Calculations on V3W5Cu2 (space group P4/mmm) with r2SCAN yield a mass density of 13.91 g/cm³, an energy above the lowest-energy combination of other phases of 235 meV atom⁻¹, an atomization energy per atom of 6.00 eV atom⁻¹ and an electronic DOS g(EF) of 0.54 per eV per atom.

Calculations on triclinic nickel hafnium oxide Ni2HfO5 (space group P-1) with r2SCAN+U yield a mass density of 6.70 g/cm³.

With r2SCAN, we obtain for monoclinic mercury zinc selenide HgZnSe2 (space group C2/c) a mass density of 7.06 g/cm³ and an atomization energy per atom of 2.24 eV atom⁻¹.

With r2SCAN, we obtain for monoclinic barium silicide Ba6Si (space group P21/m) a mass density of 3.66 g/cm³, an atomization energy per atom of 2.59 eV atom⁻¹ and an electronic DOS g(EF) of 0.68 per eV per atom.

Calculations on NbSn2Bi (space group P4/nmm) with r2SCAN+rVV10 yield a mass density of 8.10 g/cm³, an energy above the lowest-energy combination of other phases of 174 meV atom⁻¹, an atomization energy per atom of 4.01 eV atom⁻¹ and an electronic DOS g(EF) of 0.48 per eV per atom.

Calculations on rutile germanium dioxide with r2SCAN yield a mass density of 6.22 g/cm³, an energy above the lowest-energy combination of other phases of -472 meV atom⁻¹ and an atomization energy per atom of 5.00 eV atom⁻¹. In experiments on GeO2 (P42/mnm), the density is 6.2777 g/cm³ (rutile, 298 K, X-ray density) and the cohesive energy is 340.9 kcal/mol (rutile).

Calculations on tetragonal MnAl2 intermetallic (space group I41/amd) with r2SCAN yield a mass density of 4.26 g/cm³, an atomization energy per atom of 3.72 eV atom⁻¹ and an electronic DOS g(EF) of 0.418 per eV per atom.

With r2SCAN, we obtain for trigonal silver platinum gold oxide AgPtAuO2 (space group P3m1) a mass density of 11.87 g/cm³, an energy above the lowest-energy combination of other phases of 212 meV atom⁻¹, an atomization energy per atom of 3.73 eV atom⁻¹ and an electronic DOS g(EF) of 0.49 per eV per atom.